{"compound": "wurtzite GaN", "space_group": "P63mc", "system": "Pd on Ga's site, charge +1, spin 1, about C3v symmetry, nucleus: Ga with 4 N at 1.94 to 1.99 Å, 5.14 Å from the atom with the most spin", "method": "DD-PBE0 on HSE06 geometries", "remark": "the isotropic part lacks core polarization", "isotropic hf interaction constant a of ⁶⁹Ga [MHz]": -2.64, "anisotropic part (A∥ − a_iso)/2 of the ⁶⁹Ga hyperfine interaction [MHz]": 0.08}
{"compound": "β-gallium(III) oxide", "system": "substitutional magnesium on the gallium site paired with substitutional beryllium on the gallium site, charge -1, spin 1/2, on the Ga site with 4 O at a mean 1.84 Å and the Ga site with 6 O at a mean 2.00 Å, about C1 symmetry, nucleus: Ga with 4 O at 1.83 to 1.86 Å, 3.53 Å from the atom with the most spin", "method": "PBEsol on HSE06 geometries", "remark": "the isotropic part lacks core polarization", "isotropic hf interaction constant a of ⁶⁹Ga [MHz]": -16.6, "anisotropic part (A∥ − a_iso)/2 of the ⁶⁹Ga hyperfine interaction [MHz]": 0.58}